Simulation summary

We ran HSE06 on a magnesium divacancy (V_Mg–V_Mg) in MgO (Fm-3m, #225) (charge -2, spin 1, about D2h symmetry, nucleus: Mg with 6 O at 2.01 to 2.16 Å, 2.04 Å from the atom with the most spin, mean of 4 alike) (remark: the isotropic part lacks core polarization) and found that its ²⁵Mg principal hyperfine coupling constant of smallest magnitude is 0.81 MHz, its intermediate-magnitude principal value of the ²⁵Mg hyperfine tensor is 1.93 MHz and its ²⁵Mg principal hyperfine coupling constant of largest magnitude is 1.94 MHz.